[DFT-PBEsol] CdSn5O6, sheet, lattice fixed to that of MgSn5O6 (remark: doubtful): E_vac − E_CBM = 3.48 eV
[PBE+D3] InSbTe3, sheet (remark: doubtful): E_vac − E_CBM = 4.55 eV
[HSE06@PBE] bismuth telluride, sheet: E_vac − E_CBM = 4.15 eV
[SCAN] molybdenum diselenide, sheet: E_vac − E_CBM = 4.01 eV
[DFT-HSE06] Hf2ZrS3Se3, sheet: E_vac − E_CBM = 4.86 eV
[DFT-PBE] WSSe, sheet, +0.8% in-plane biaxial strain (remark: doubtful): E_vac − E_CBM = 3.49 eV
[rev-vdW-DF2] SnGeBi4Te8, sheet, uniaxially strained in-plane by +3%, normal to a shortest lattice vector: E_vac − E_CBM = 4.58 eV
[HSE06@PBE] Bi3SbS6, sheet (remark: doubtful): E_vac − E_CBM = 5.05 eV
[DFT-PBE] gallium selenide, sheet: E_vac − E_CBM = 4.01 eV
[rev-vdW-DF2] ordered SnS0.5Se0.5, sheet, uniaxial ε = +2.4% along the shortest lattice translation (remark: doubtful): E_vac − E_CBM = 3.64 eV
[DFT-PBE] tin monoxide, sheet: E_vac − E_CBM = 2.87 eV
[DFT-r2SCAN] Sb2Se2Te, sheet (remark: doubtful): E_vac − E_CBM = 4.78 eV
[DFT-PBEsol] tungsten diselenide, sheet: E_vac − E_CBM = 3.46 eV
[DFT (LDA)] Al2TeSe, sheet, -1% biaxial strain in its plane: E_vac − E_CBM = 3.87 eV
[DFT-PBE] BiSb5Te9, sheet, uniaxial ε = +2% along the shortest lattice translation: E_vac − E_CBM = 4.54 eV
[HSE06@PBE] BiSbSeTe2, sheet, +1.5% uniaxial strain along a shortest lattice vector: E_vac − E_CBM = 4.28 eV
[PBE+D4] CaZnCl4, sheet: E_vac − E_CBM = 3.91 eV
[optB88-vdW] Sn3S2Se4, sheet, +0.8% biaxial strain in its plane (remark: doubtful): E_vac − E_CBM = 5.46 eV
[DFT-PBEsol] SnBiSbTe4, sheet, +1% biaxial strain in its plane: E_vac − E_CBM = 4.49 eV
[DFT-PBE] TiSnF8, sheet: E_vac − E_CBM = 6.70 eV
[PBEsol+D3] BiTeI, sheet (remark: doubtful): E_vac − E_CBM = 4.01 eV
[DFT-r2SCAN] HfSSe, sheet, +2% biaxial strain in its plane (remark: doubtful): E_vac − E_CBM = 4.91 eV
[HSE06@PBE] BiSbTe3, sheet, +2% biaxial strain in its plane (remark: doubtful): E_vac − E_CBM = 4.45 eV
[DFT-PBE] ScSb3Se2Te4, sheet, uniaxially strained in-plane by +4.8%, normal to a shortest lattice vector (remark: doubtful): E_vac − E_CBM = 4.22 eV